DFT results

We ran r2SCAN on Ca2HfSnO6 [P21/c] and found that its hole mass along an axis tilted 26° from [101] is 3.5 m0, its b-axis hole effective mass is 3.7 m0 and its hole mass along an axis tilted 9° from [10−1] is 5.4 m0. When Hf2CoCuGe2 [P3m1, no. 156] is calculated with r2SCAN, the formation energy per atom is -0.58 eV per atom.